formula	space group	method	result
K₂SnNb₃O₉	Pmm2	r²SCAN	volume 13.1 Å³/atom
BaMgPt₂O₆	Cmcm	HSE	calculated band gap 3.85 eV